Computed values

r²SCAN+rVV10 run on InSbSe3 (Cmc2_1, orthorhombic) finished: electron effective mass = 0.34 m_0